First-principles data

When the silicon-carbon pair (Si_Al–C_Al) in alpha-Al₂O₃ in R-3c (in its lowest form at each charge) is calculated with DD-r2SCAN (remark: the supercell may bias an open shell's anisotropy; not checked against measurements), the slope of defect formation energy vs. (001) biaxial tensile strain, charge state +1, Fermi level at VBM is 371 meV/% and the dE_f/dε (uniaxial stress ∥ [100], tensile ε > 0, q = +1, E_F = E_VBM) is 131 meV/%.
When the titanium-nitrogen pair (Ti_Mg–N_O) in rock-salt MgO (in its lowest form at each charge) is calculated with DD-r2SCAN (remark: the supercell may bias an open shell's anisotropy; not checked against measurements), the (dE_f/dε_∥)_min over orientations, (001) biaxial strain, tension positive, q = 0 is -91 meV/%, the largest (most positive or least negative) strain derivative of the formation energy among defect orientations, (001) biaxial tension, q = 0 is -58 meV/%, the dE_f/dε for uniaxial stress ∥ [110] (ε > 0 in tension, q = 0, min. over orientations) is -43 meV/% and the highest slope of formation energy vs. tensile strain among defect orientations, uniaxial stress along [110], charge 0 is -27 meV/%.
We ran HSE06 hybrid DFT on the hydrogen-sodium pair (Hᵢ–Na_Ca) in fluorite CaF₂ (in its lowest form at each charge) (remark: the supercell may bias an open shell's anisotropy; not checked against measurements) and found that its biaxial strain coefficient of the defect formation energy ((001) plane, tensile positive), lowest value over all orientations, charge state +1, Fermi energy at the valence-band edge is -143 meV/%, its max. slope of formation energy vs. (001) biaxial tensile strain across orientational variants of the defect, q = +1, E_F = VBM is -19 meV/%, its strain sensitivity of the defect formation energy under [110] uniaxial tensile stress, signed minimum over orientations (q = +1, Fermi level at VBM) is -64 meV/% and its max. dE_f/dε over orientations (uniaxial stress ∥ [110], tensile ε > 0, q = +1, E_F = E_VBM) is -1 meV/%.
We ran HSE06 hybrid DFT on the oxygen-germanium pair (Oᵢ–Ge_Y) in cubic Y₂O₃ (in its lowest form at each charge) (remark: the supercell may bias an open shell's anisotropy; not checked against measurements) and found that its biaxial strain coefficient of the defect formation energy ((001) plane, tensile positive), lowest value over all orientations, charge state +2, Fermi energy at the valence-band edge is 2 meV/%, its max. slope of formation energy vs. (001) biaxial tensile strain across orientational variants of the defect, q = +2, E_F = VBM is 50 meV/%, its strain sensitivity of the defect formation energy under [110] uniaxial tensile stress, signed minimum over orientations (q = +2, Fermi level at VBM) is -38 meV/% and its max. dE_f/dε over orientations (uniaxial stress ∥ [110], tensile ε > 0, q = +2, E_F = E_VBM) is 40 meV/%.